Calculated properties

Compound & Space group & System & Method & Average surface stress (f$_{xx}$ + f$_{yy}$)/2 (positive in tension) [N/m] \\
\hline
(001) Yb$_{2}$PbS$_{4}$ surface & #62 & Pb termination above S, S and 2 Yb & r2SCAN+rVV10 & 0.8 \\